Calculated properties

Calculations on N on O's site next to a vacancy of O in hexagonal La2O3 (space group P-3m1) (charge 0, spin 1/2, on the O site with 6 La at a mean 2.73 Å and the O site with 4 La at a mean 2.39 Å, about Cs symmetry, nucleus: La with 6 O at 2.30 to 2.74 Å, 5.66 Å from the atom with the most spin) with r²SCAN on HSE06 geometries yield a net spin on the atom (in its Voronoi cell) of 0.111 electrons.